{"formula": "Se vacancy with added Cl near the interface of amorphous HfO2 on monolayer WSe2", "case": "1.6 Å into the monolayer WSe2 from interface 1", "xc": "HISS", "remark": "one site in one model; not checked against measurements", "reaction energy for passivation exchanging atoms with gas-phase Cl2, Fermi level at mid-gap of monolayer WSe2, exothermic negative [eV]": -2.05, "passivation reaction energy (negative if exothermic) from HCl, releasing 1/2 H2 (Fermi level at mid-gap of monolayer WSe2) [eV]": -1.03}